Relaxed structures from a DFT study of Si2H6 adsorbed on Si-terminated tetragonal MoSi2(112) precovered with 16.9 F per nm²

They can include metastable forms and reference structures, such as a clean host or a free molecule. Learned potentials proposed many of the starting structures, and made any amorphous part.

A slab (F21H6Mo24Si62), relaxed in rev-vdW-DF2 with the first 48 atoms held:
113
Lattice="12.8556 0 0 -3.222 9.6417 0 0 0 27.5" pbc="T T F"
Si 3.178 3.18 6
Si 9.606 3.18 6
Si -0.039 6.394 6
Si 6.389 6.394 6
Si 3.172 9.608 6
Si 9.6 9.608 6
Si 5.609 2.397 6.673
Si 12.036 2.397 6.673
Si 2.392 5.611 6.673
Si 8.82 5.611 6.673
Si -0.825 8.825 6.673
Si 5.603 8.825 6.673
Mo 1.581 1.583 7.321
Mo 8.009 1.583 7.321
Mo 4.793 4.797 7.321
Mo 11.22 4.797 7.321
Mo 1.576 8.011 7.321
Mo 8.004 8.011 7.321
Si 3.982 0.769 7.968
Si 10.41 0.769 7.968
Si 0.765 3.983 7.968
Si 7.193 3.983 7.968
Si 3.977 7.197 7.968
Si 10.404 7.197 7.968
Si 3.196 3.199 8.641
Si 9.624 3.199 8.641
Si -0.02 6.413 8.641
Si 6.407 6.413 8.641
Si 3.191 9.627 8.641
Si 9.619 9.627 8.641
Mo 5.597 2.385 9.289
Mo 12.024 2.385 9.289
Mo 2.38 5.599 9.289
Mo 8.808 5.599 9.289
Mo -0.836 8.813 9.289
Mo 5.591 8.813 9.289
Si 1.57 1.571 9.937
Si 7.997 1.571 9.937
Si 4.781 4.785 9.937
Si 11.209 4.785 9.937
Si 1.564 7.999 9.937
Si 7.992 7.999 9.937
Si 4 0.787 10.609
Si 10.428 0.787 10.609
Si 0.784 4.001 10.609
Si 7.212 4.001 10.609
Si 3.995 7.215 10.609
Si 10.423 7.215 10.609
Mo 3.166 3.172 11.241
Mo 9.592 3.182 11.229
Mo -0.035 6.388 11.231
Mo 6.389 6.398 11.242
Mo 3.169 9.607 11.226
Mo 9.611 9.614 11.272
Si -0.822 8.755 11.912
Si 5.541 8.794 11.942
Si 5.543 2.355 12.02
Si 11.951 2.398 11.995
Si 8.799 5.542 12.025
Si 2.348 5.536 12.052
Si 1.567 1.591 12.448
Si 7.974 1.617 12.43
Si 1.624 8.005 12.43
Si 7.991 7.97 12.431
Si -1.606 4.816 12.472
Si 4.812 4.822 12.47
Mo 3.972 0.741 13.229
Mo 10.379 0.777 13.202
Mo 7.215 4.033 13.241
Mo -2.384 7.242 13.173
Mo 4.022 7.257 13.193
Mo 0.777 3.972 13.268
Si 9.351 9.322 13.795
Si -0.498 5.934 14.334
Si 5.964 6.022 14.287
Si 2.551 2.376 14.449
Si 9.01 2.497 14.384
Si 2.676 9.015 14.385
Si -0.64 8.698 14.549
Si 5.779 8.734 14.574
F 6.043 3.185 15.014
F 3.055 6.302 15.023
F 9.437 6.464 15.041
F 0.547 7.232 14.952
F 7.011 7.386 15.002
Si 5.209 1.754 15.072
F -0.387 2.959 15.077
F 10.025 4.069 15.139
Si 2.15 4.92 15.1
Si 8.593 5.032 15.055
F 6.735 0.875 15.155
Si 11.52 1.6 15.202
F 3.551 3.936 15.29
F 0.03 0.507 15.479
F -0.973 5.564 15.834
F 5.493 5.63 15.784
F 2.038 2.059 15.945
F 8.568 2.26 15.921
F 2.353 8.569 15.909
F -0.979 8.86 16.108
F 5.447 8.98 16.127
F 4.819 1.734 16.608
F 1.657 4.973 16.607
F 8.136 5.022 16.573
F 11.064 1.672 16.716
H 3.997 6.82 17.844
H 0.369 7.43 18.019
H 3.61 9.099 18.587
Si 3.424 7.66 18.938
Si 1.154 7.17 19.26
H 0.983 5.736 19.64
H 4.186 7.375 20.191
H 0.602 8.02 20.356

A slab (F21H6Mo24Si62), relaxed in rev-vdW-DF2 with the first 48 atoms held:
113
Lattice="12.8556 0 0 -3.222 9.6417 0 0 0 27.5" pbc="T T F"
Si 3.178 3.18 6
Si 9.606 3.18 6
Si -0.039 6.394 6
Si 6.389 6.394 6
Si 3.172 9.608 6
Si 9.6 9.608 6
Si 5.609 2.397 6.673
Si 12.036 2.397 6.673
Si 2.392 5.611 6.673
Si 8.82 5.611 6.673
Si -0.825 8.825 6.673
Si 5.603 8.825 6.673
Mo 1.581 1.583 7.321
Mo 8.009 1.583 7.321
Mo 4.793 4.797 7.321
Mo 11.22 4.797 7.321
Mo 1.576 8.011 7.321
Mo 8.004 8.011 7.321
Si 3.982 0.769 7.968
Si 10.41 0.769 7.968
Si 0.765 3.983 7.968
Si 7.193 3.983 7.968
Si 3.977 7.197 7.968
Si 10.404 7.197 7.968
Si 3.196 3.199 8.641
Si 9.624 3.199 8.641
Si -0.02 6.413 8.641
Si 6.407 6.413 8.641
Si 3.191 9.627 8.641
Si 9.619 9.627 8.641
Mo 5.597 2.385 9.289
Mo 12.024 2.385 9.289
Mo 2.38 5.599 9.289
Mo 8.808 5.599 9.289
Mo -0.836 8.813 9.289
Mo 5.591 8.813 9.289
Si 1.57 1.571 9.937
Si 7.997 1.571 9.937
Si 4.781 4.785 9.937
Si 11.209 4.785 9.937
Si 1.564 7.999 9.937
Si 7.992 7.999 9.937
Si 4 0.787 10.609
Si 10.428 0.787 10.609
Si 0.784 4.001 10.609
Si 7.212 4.001 10.609
Si 3.995 7.215 10.609
Si 10.423 7.215 10.609
Mo 3.166 3.173 11.24
Mo 9.593 3.182 11.23
Mo -0.035 6.388 11.232
Mo 6.39 6.398 11.242
Mo 3.17 9.607 11.226
Mo 9.611 9.614 11.273
Si -0.821 8.756 11.912
Si 5.541 8.794 11.942
Si 5.543 2.355 12.019
Si 11.952 2.397 11.996
Si 8.799 5.542 12.024
Si 2.348 5.535 12.052
Si 1.568 1.591 12.448
Si 7.973 1.617 12.43
Si 1.625 8.007 12.431
Si 7.991 7.97 12.431
Si -1.607 4.814 12.471
Si 4.812 4.822 12.469
Mo 3.972 0.742 13.229
Mo 10.378 0.776 13.203
Mo 7.215 4.033 13.241
Mo -2.383 7.243 13.171
Mo 4.022 7.257 13.193
Mo 0.777 3.971 13.269
Si 9.352 9.321 13.795
Si -0.494 5.939 14.321
Si 5.963 6.022 14.288
Si 9.009 2.495 14.385
Si 2.675 9.012 14.393
Si 2.55 2.375 14.452
Si -0.637 8.699 14.549
Si 5.778 8.732 14.576
F 0.554 7.232 14.947
F 6.043 3.188 15.012
F 3.057 6.3 15.02
F 9.434 6.462 15.032
F 7.011 7.387 15.002
Si 5.209 1.756 15.069
F -0.395 2.957 15.088
Si 2.147 4.922 15.104
Si 8.591 5.03 15.051
F 6.735 0.877 15.153
Si 11.519 1.593 15.203
F 10.024 4.072 15.15
F 3.547 3.935 15.295
F 0.039 0.504 15.472
F -0.971 5.574 15.823
F 5.488 5.637 15.786
F 2.035 2.06 15.947
F 8.569 2.26 15.923
F 2.362 8.567 15.918
F -0.953 8.864 16.112
F 5.437 8.97 16.128
F 4.819 1.738 16.606
F 1.656 4.989 16.61
F 8.122 5.024 16.566
F 11.061 1.637 16.717
H 9.997 7.171 17.606
H -0.733 4.064 18.179
H 9.777 3.764 18.719
Si -2.188 6.824 18.896
H -0.892 7.563 18.964
Si 11.02 4.511 19.08
H 9.788 7.295 20.007
H 11.39 4.171 20.485

A slab (F21H6Mo24Si62), relaxed in rev-vdW-DF2 with the first 48 atoms held:
113
Lattice="12.8556 0 0 -3.222 9.6417 0 0 0 27.5" pbc="T T F"
Si 3.178 3.18 6
Si 9.606 3.18 6
Si -0.039 6.394 6
Si 6.389 6.394 6
Si 3.172 9.608 6
Si 9.6 9.608 6
Si 5.609 2.397 6.673
Si 12.036 2.397 6.673
Si 2.392 5.611 6.673
Si 8.82 5.611 6.673
Si -0.825 8.825 6.673
Si 5.603 8.825 6.673
Mo 1.581 1.583 7.321
Mo 8.009 1.583 7.321
Mo 4.793 4.797 7.321
Mo 11.22 4.797 7.321
Mo 1.576 8.011 7.321
Mo 8.004 8.011 7.321
Si 3.982 0.769 7.968
Si 10.41 0.769 7.968
Si 0.765 3.983 7.968
Si 7.193 3.983 7.968
Si 3.977 7.197 7.968
Si 10.404 7.197 7.968
Si 3.196 3.199 8.641
Si 9.624 3.199 8.641
Si -0.02 6.413 8.641
Si 6.407 6.413 8.641
Si 3.191 9.627 8.641
Si 9.619 9.627 8.641
Mo 5.597 2.385 9.289
Mo 12.024 2.385 9.289
Mo 2.38 5.599 9.289
Mo 8.808 5.599 9.289
Mo -0.836 8.813 9.289
Mo 5.591 8.813 9.289
Si 1.57 1.571 9.937
Si 7.997 1.571 9.937
Si 4.781 4.785 9.937
Si 11.209 4.785 9.937
Si 1.564 7.999 9.937
Si 7.992 7.999 9.937
Si 4 0.787 10.609
Si 10.428 0.787 10.609
Si 0.784 4.001 10.609
Si 7.212 4.001 10.609
Si 3.995 7.215 10.609
Si 10.423 7.215 10.609
Mo 3.166 3.172 11.24
Mo 9.593 3.182 11.23
Mo -0.035 6.388 11.232
Mo 6.389 6.397 11.241
Mo 3.169 9.607 11.226
Mo 9.61 9.614 11.276
Si -0.822 8.755 11.914
Si 5.541 8.793 11.94
Si 5.542 2.354 12.019
Si 11.953 2.397 11.995
Si 2.349 5.537 12.05
Si 8.798 5.542 12.025
Si 1.57 1.592 12.447
Si 7.973 1.617 12.429
Si 1.624 8.007 12.431
Si 7.99 7.968 12.43
Si -1.606 4.815 12.469
Si 4.812 4.821 12.469
Mo 3.971 0.741 13.232
Mo 10.378 0.777 13.203
Mo 7.215 4.032 13.242
Mo -2.384 7.242 13.171
Mo 4.021 7.257 13.192
Mo 0.78 3.974 13.265
Si 9.348 9.319 13.796
Si -0.493 5.939 14.321
Si 5.962 6.021 14.287
Si 2.554 2.381 14.45
Si 9.008 2.493 14.387
Si 2.676 9.013 14.391
Si -0.64 8.694 14.554
Si 5.776 8.734 14.573
F 0.554 7.235 14.948
F 6.044 3.188 15.014
Si 8.594 5.029 15.049
F 3.058 6.306 15.021
F 9.442 6.458 15.037
F 7.011 7.377 14.982
Si 5.21 1.755 15.071
F -0.39 2.988 15.069
F 10.025 4.067 15.144
Si 2.151 4.925 15.099
F 6.738 0.878 15.153
Si 11.532 1.617 15.184
F 3.556 3.944 15.281
F 0.084 0.561 15.42
F -0.967 5.569 15.821
F 5.492 5.639 15.787
F 8.577 2.254 15.927
F 2.364 8.57 15.917
F 2.054 2.076 15.953
F -0.973 8.842 16.118
F 5.442 8.959 16.129
F 4.824 1.738 16.608
F 1.661 4.983 16.605
F 8.133 5.022 16.568
F 11.098 1.669 16.706
H 8.509 8.201 17.03
H 10.868 5.837 18.322
Si 8.972 8.393 18.442
H -2.859 9.479 18.433
H 7.795 8.842 19.243
Si 9.863 6.391 19.276
H 8.777 5.388 19.477
H 10.531 6.65 20.585

A slab (F21H6Mo24Si62), relaxed in rev-vdW-DF2 with the first 48 atoms held:
113
Lattice="12.8556 0 0 -3.222 9.6417 0 0 0 27.5" pbc="T T F"
Si 3.178 3.18 6
Si 9.606 3.18 6
Si -0.039 6.394 6
Si 6.389 6.394 6
Si 3.172 9.608 6
Si 9.6 9.608 6
Si 5.609 2.397 6.673
Si 12.036 2.397 6.673
Si 2.392 5.611 6.673
Si 8.82 5.611 6.673
Si -0.825 8.825 6.673
Si 5.603 8.825 6.673
Mo 1.581 1.583 7.321
Mo 8.009 1.583 7.321
Mo 4.793 4.797 7.321
Mo 11.22 4.797 7.321
Mo 1.576 8.011 7.321
Mo 8.004 8.011 7.321
Si 3.982 0.769 7.968
Si 10.41 0.769 7.968
Si 0.765 3.983 7.968
Si 7.193 3.983 7.968
Si 3.977 7.197 7.968
Si 10.404 7.197 7.968
Si 3.196 3.199 8.641
Si 9.624 3.199 8.641
Si -0.02 6.413 8.641
Si 6.407 6.413 8.641
Si 3.191 9.627 8.641
Si 9.619 9.627 8.641
Mo 5.597 2.385 9.289
Mo 12.024 2.385 9.289
Mo 2.38 5.599 9.289
Mo 8.808 5.599 9.289
Mo -0.836 8.813 9.289
Mo 5.591 8.813 9.289
Si 1.57 1.571 9.937
Si 7.997 1.571 9.937
Si 4.781 4.785 9.937
Si 11.209 4.785 9.937
Si 1.564 7.999 9.937
Si 7.992 7.999 9.937
Si 4 0.787 10.609
Si 10.428 0.787 10.609
Si 0.784 4.001 10.609
Si 7.212 4.001 10.609
Si 3.995 7.215 10.609
Si 10.423 7.215 10.609
Mo 3.166 3.173 11.241
Mo 9.592 3.182 11.231
Mo -0.035 6.388 11.231
Mo 6.389 6.398 11.241
Mo 3.169 9.607 11.226
Mo 9.611 9.614 11.272
Si -0.821 8.755 11.913
Si 5.541 8.794 11.941
Si 5.542 2.355 12.02
Si 11.952 2.397 11.995
Si 8.799 5.543 12.024
Si 2.347 5.536 12.052
Si 1.569 1.591 12.449
Si 7.971 1.616 12.429
Si 1.625 8.007 12.431
Si 7.991 7.97 12.431
Si -1.605 4.816 12.471
Si 4.811 4.823 12.47
Mo 3.973 0.741 13.231
Mo 10.379 0.776 13.201
Mo 7.214 4.036 13.24
Mo -2.382 7.242 13.171
Mo 4.021 7.258 13.193
Mo 0.777 3.971 13.269
Si 9.354 9.322 13.791
Si -0.497 5.935 14.332
Si 5.961 6.023 14.289
Si 9.018 2.507 14.369
Si 2.676 9.013 14.395
Si 2.551 2.375 14.452
Si -0.638 8.695 14.553
Si 5.777 8.735 14.575
F 0.553 7.231 14.947
F 6.046 3.188 15.015
Si 8.592 5.04 15.044
F 3.056 6.299 15.021
F 9.438 6.471 15.041
F 7.01 7.388 15.002
Si 5.211 1.756 15.072
F -0.396 2.955 15.089
F 10.025 4.078 15.133
Si 2.147 4.921 15.105
F 6.736 0.879 15.16
Si 11.518 1.591 15.201
F 3.548 3.933 15.292
F 0.042 0.504 15.465
F -0.972 5.571 15.833
F 5.487 5.637 15.787
F 2.036 2.058 15.947
F 8.579 2.266 15.909
F 2.363 8.567 15.92
F -0.968 8.847 16.115
F 5.438 8.973 16.128
F 4.812 1.738 16.605
F 1.657 4.981 16.611
F 8.123 5.035 16.56
F 11.066 1.628 16.717
H 10.484 4.095 18.029
H 6.955 2.911 18.304
H 8.481 1.055 18.656
Si 8.029 2.373 19.193
Si 9.821 3.878 19.349
H 9.337 5.2 19.85
H 10.844 3.355 20.302
H 7.449 2.159 20.553
